{"formula": "ordered NaCl0.5Br0.5", "sg": "No. 166", "xc": "PBEsol", "volume [Å³ per atom]": 24.0}
{"formula": "BeCdO2", "sg": "No. 31", "xc": "PBEsol", "volume [Å³ per atom]": 10.3}
{"formula": "GdCuO2", "sg": "No. 194", "case": "4.5 GPa", "xc": "r²SCAN", "net magnetization [μB/atom]": 1.75}
{"formula": "RbK2ScCl6", "sg": "No. 148", "xc": "HSE06", "maximum phonon frequency at Γ (simulation cell) [1/cm]": 278.7, "enthalpy of mixing ΔH_mix from the R-3 end members K3ScCl6 and Rb3ScCl6 [meV per atom]": 5.533}
{"formula": "MgPb4Se2S3", "sg": "No. 44", "xc": "PBEsol", "remark": "doubtful: the cell and its end members may not have kept one structure", "enthalpy of mixing ΔH_mix from the Immm end members MgPb4S5 and MgPb4Se5 [meV per atom]": 6.715}
{"formula": "Ti2CuPd5", "sg": "I4/mmm", "xc": "EAM (force field)", "volume [Å³ per atom]": 15.4}
{"formula": "CaNi4O8", "sg": "No. 166", "case": "uniaxial [0001] strain of -1%", "xc": "LDA", "DOS within ~0.4 eV of EF [states/eV per atom]": 0.543, "spin polarisation near the Fermi level [%]": 25.54, "largest atomic spin magnetic moment [μ_B]": 1.243}
{"formula": "YGe3", "sg": "No. 63", "case": "+0.8% isotropic strain within the (010) plane", "xc": "r²SCAN-L", "DOS within ~0.2 eV of EF [states/eV per atom]": 0.319}
{"formula": "In3Ga2P2Sb3", "sg": "No. 5", "case": "(010) plane strained biaxially by +1.6%, remaining dimensions unchanged", "xc": "HISS", "computed minimum direct energy gap [eV]": 1.083, "strain energy Es [meV per atom]": 6.175, "average in-plane stress (tensile positive) [GPa]": 2.127}
{"formula": "CdHgZnTe3", "sg": "No. 44", "xc": "PBEsol", "lowest optical phonon frequency at Γ (imaginary shown as negative) [1/cm]": 25.57, "average κL at 300 K [W/(m K)]": 1.898, "Tr(κL)/3 at 300 K with zero isotopic mass variance [W/(m K)]": 1.915}
{"formula": "AlB4N5", "sg": "No. 82", "case": "+3% isotropic strain within the (001) plane", "xc": "rSCAN", "volume [Å³ per atom]": 6.9}
{"formula": "AgGaSO5", "sg": "No. 15", "case": "using the AgInSO5 cell parameters", "xc": "HSE06", "computed E_gap [eV]": 3.05}
{"formula": "MgSe (magnesium selenide)", "sg": "No. 160", "xc": "r²SCAN", "mass density [g cm⁻³]": 3.261, "mean NN distance [Å]": 2.574, "a [Å]": 4.213, "unit-cell edge length c [Å]": 41.05, "average Se-site bond length (4 nearest neighbors) [Å]": 2.575, "experiment": "MgSe (rock salt, Fm-3m): density 4.2 g/cm³"}
{"formula": "AlB2-type HfB2", "sg": "P6/mmm", "case": "-3% uniaxial strain along [11-20]", "xc": "TPSS", "DOS within ~0.2 eV of EF [states/eV per atom]": 0.090, "strain energy Es [meV per atom]": 17.14, "tension-positive uniaxial stress [GPa]": -18.99}
{"formula": "GeSnO", "sg": "No. 156", "xc": "vdW-DF3-opt2", "DOS within ~0.2 eV of EF [states/eV per atom]": 0.586, "⟨vF⟩ [10⁵ m/s]": 5.936}
{"formula": "InAlN2", "sg": "I-42d", "case": "-0.5% uniaxial strain along [001]", "xc": "r²SCAN+rVV10", "computed E_gap [eV]": 1.80, "experiment": "Al0.5In0.5N (alloy, wurtzite, P63mc): optical gap 2.56 eV (film, sputtered on sapphire, degenerate n-type 10^20-10^21 cm-3, Burstein-Moss shifted)"}
{"formula": "Sr2Fe3O5", "sg": "Cmmm", "xc": "PBEsol", "remark": "doubtful", "formation enthalpy [eV/atom]": -1.77}
{"formula": "Pd3WSe5", "sg": "No. 146", "xc": "r²SCAN", "lowest optical phonon frequency at Γ (imaginary shown as negative) [1/cm]": 32.94}
{"formula": "CsRb2KS2", "sg": "No. 115", "case": "uniaxial [100] strain of +2.4%", "xc": "PBEsol", "lowest optical phonon frequency at Γ (imaginary shown as negative) [1/cm]": 45.31, "average electronic part of the relative permittivity": 3.346, "mean long-wavelength refractive index": 1.829}
{"formula": "ordered Ta2Ge0.5Si0.5", "sg": "No. 97", "case": "using the Hf4GeSi cell parameters", "xc": "PBEsol", "ρab (phonon-limited, 300 K) [μΩ·cm]": 101.4, "phonon resistivity ρph parallel to c at T = 300 K [μΩ·cm]": 55.75, "λe-ph": 0.736, "electron MFP at 300 K [nm]": 2.473}
{"formula": "YScIn6", "sg": "No. 123", "xc": "HSE06", "computed E_gap [eV]": 0.00}
{"formula": "Mn3Fe2NiAl6", "sg": "No. 65", "xc": "HSE06", "remark": "doubtful: it relaxed to a cell whose proportions differ from the given one's by over 8%", "DOS within ~0.4 eV of EF [states/eV per atom]": 0.258, "spin polarisation near the Fermi level [%]": -36.06, "largest atomic spin magnetic moment [μ_B]": 3.963}
{"formula": "TaNiCo", "sg": "No. 194", "case": "using the TaIrCo cell parameters", "xc": "HSE06", "DOS within ~0.2 eV of EF [states/eV per atom]": 0.305, "spin polarisation near the Fermi level [%]": 74.94, "largest atomic spin magnetic moment [μ_B]": 1.658}
{"formula": "ScTi2Nb3Mo3Ga3", "sg": "No. 35", "xc": "r²SCAN+SOC", "formation enthalpy [eV/atom]": -0.33}